Ac2GaAlO6 (space group Fm-3m) was studied in r2SCAN meta-GGA, where its V/N equals 11.9 Å^3/atom.